First-principles data

CCSD(T)//PBE0-D3(BJ) gives the gas-phase reaction SiH3N(C(CH3)(NCH(CH3)2))(CH(CH3)2) → CH3CH(CH3)NC(CH3)NC(CH3)CH3 + SiH4 (remark: not checked against measurements) a ΔH_rxn at 298 K of 127.9 kJ/mol.

RPBE//PBE0-D3(BJ) predicts that the gas-phase reaction CH3CH2OH → C2H4 + H2O (remark: not checked against measurements) has a ΔH_rxn at 298 K of 34.2 kJ/mol.

CCSD(T)//ωB97X-D3(BJ) predicts that the gas-phase formation of TaH(CH₃)₃Cl and AlH₂Cl from Ta(CH₃)₃Cl₂ and AlH₃ via ligand exchange (remark: not checked against measurements) has a heat of reaction ΔH at 298 K of 20.1 kJ/mol.

r2SCAN-D4//ωB97X-D3(BJ) gives the gas-phase abstraction RhCl(PF3)2 + SiH3 → Rh(PF3)2 + SiH3Cl (remark: the same calculation in ωB97M-V missed its lab check on transition metals' reaction enthalpies) a heat of reaction ΔH at 298 K of -70.7 kJ/mol.

ωB97M(2)//PBE0-D3(BJ) predicts that the gas-phase reaction TaH5 + H2S → TaH4(SH) + H2 (remark: not checked against measurements) has a heat of reaction at 298 K (ΔH, negative if exothermic) of -142.4 kJ/mol.

rev-vdW-DF2//PBE0-D3(BJ) predicts that the gas-phase reaction Al(dmap)I2 → AlI2 + dmap (dmap: 1-dimethylamino-2-propoxide) (remark: not checked against measurements) has a ΔH_rxn at 298 K of 497.6 kJ/mol.

PBE0-D3(BJ) predicts that the gas-phase reaction AlHCl2 → AlCl2 + H (remark: not checked against measurements) has a ΔH_rxn at 298 K of 331.0 kJ/mol and an entropy of reaction at 298 K and 1 bar of 116 J/(mol K).

ωB97M(2)//PBE0-D3(BJ) gives the gas-phase reaction Sc(Me-amd)Cp2 → Sc(CH3NC(CH2)NCH3)Cp + CpH (Me-amd: N,N'-dimethylacetamidinate) (remark: not checked against measurements) a ΔH_rxn at 298 K of 307.8 kJ/mol.

PW6B95-D3(BJ)//ωB97X-D3(BJ) gives the gas-phase formation of MoHF₄ and AlH₂F from MoF₅ and AlH₃ via ligand exchange (remark: not checked against measurements) a heat of reaction ΔH at 298 K of -99.1 kJ/mol.

ωB97M(2)//PBE0-D3(BJ) predicts that the gas-phase reaction Ta(N(CH3)2)5 → Ta(CH3NCH2)(N(CH3)2)3 + HN(CH3)2 (remark: not checked against measurements) has a ΔH_rxn at 298 K of 104.4 kJ/mol.

r2SCAN-D4//ωB97X-D3(BJ) predicts that the gas-phase reaction Mo(N(CH3)2)4 + SiH3NHSiH3 → Mo(N(SiH3)2)(N(CH3)2)3 + HN(CH3)2 (second reactant: a molecular model of an imide bridge; surface modeled: silicon nitride) (remark: not checked against measurements) has a heat of reaction ΔH at 298 K of -5.6 kJ/mol.

optB88-vdW//PBE0-D3(BJ) gives the gas-phase reaction Al(CH2CHCH2)(CH3)2 → Al(CH2CHCH2)(CH3) + CH3 (remark: not checked against measurements) a ΔH_rxn at 298 K of 311.1 kJ/mol.

ωB97M(2)//PBE0-D3(BJ) predicts that the gas-phase reaction AgCp + H2O → Ag(OH) + CpH (remark: not checked against measurements) has a heat of reaction at 298 K (ΔH, negative if exothermic) of 63.2 kJ/mol.

r2SCAN-D4//PBE0-D3(BJ) predicts that the gas-phase reaction MoCpEt(CO)3 + SiH4 → MoCpH(CO)3 + SiH3Et (remark: not checked against measurements) has a heat of reaction at 298 K (ΔH, negative if exothermic) of -72.0 kJ/mol.

ωB97M-V//PBE0-D3(BJ) in PySCF predicts that the gas-phase reaction Al(iPr-amd)Cl2 → Al(iPr-amd)Cl + Cl (iPr-amd: N,N'-diisopropylacetamidinate) (remark: not checked against measurements) has a ΔH_rxn at 298 K of 535.4 kJ/mol.

r2SCAN-D4//PBE0-D3(BJ) gives the gas-phase reaction BiH2(OEt) → BiH + EtOH (remark: not checked against measurements; spin-orbit coupling is treated only roughly) a heat of reaction at 298 K (ΔH, negative if exothermic) of 7.0 kJ/mol.

CCSD(T)//PBE0-D3(BJ) predicts that the gas-phase reaction MoO2Cl2 → MoOCl2 + O (remark: not checked against measurements) has a ΔH_rxn at 298 K of 589.6 kJ/mol.

PBE0-D3(BJ) gives the gas-phase reaction ZnCp2 + H2O → ZnCp(OH) + CpH (remark: not checked against measurements) a heat of reaction at 298 K (ΔH, negative if exothermic) of 19.0 kJ/mol and an entropy of reaction at 298 K and 1 bar of 26 J/(mol K).

r2SCAN-D4//PBE0-D3(BJ) gives the gas-phase reaction B(OEt)3 → B(OH)(OEt)2 + C2H4 (remark: not checked against measurements) a heat of reaction at 298 K (ΔH, negative if exothermic) of 63.9 kJ/mol.

CCSD(T)//PBE0-D3(BJ) predicts that the gas-phase reaction GeCl3(NHMe) → GeHCl3 + HN=CH2 (remark: not checked against measurements) has a heat of reaction at 298 K (ΔH, negative if exothermic) of 127.3 kJ/mol.

PBE0-D3(BJ)//ωB97X-D3(BJ) predicts that the gas-phase oxidative addition CoCl2 + H2 → CoH2Cl2 (remark: the same calculation in ωB97M-V missed its lab check on transition metals' reaction enthalpies; a species has a lower, rearranged form; a species is a high-lying doublet, not what would really form) has a heat of reaction ΔH at 298 K of 191.3 kJ/mol.

r2SCAN-D4//PBE0-D3(BJ) predicts that the gas-phase reaction CrCp2 + NH3 → CrCp(NH2) + CpH (remark: not checked against measurements; a ground state's spin is unsure) has a heat of reaction at 298 K (ΔH, negative if exothermic) of 136.2 kJ/mol.

ωB97M-V//PBE0-D3(BJ) predicts that the gas-phase reaction Mo(NtBu)2Et2 → Mo(NtBu)2HEt + C2H4 (remark: not checked against measurements) has a heat of reaction at 298 K (ΔH, negative if exothermic) of 105.6 kJ/mol, a Gibbs free energy of reaction at 298 K and 1 bar of 60 kJ/mol, a Gibbs free energy of reaction at 500 K and 1 bar of 28 kJ/mol and a Gibbs free energy of reaction at 700 K and 1 bar of -4 kJ/mol.

r2SCAN-D4//PBE0-D3(BJ) gives the gas-phase reaction MoOF3 → MoOF2 + F a ΔH_rxn at 298 K of 471.1 kJ/mol.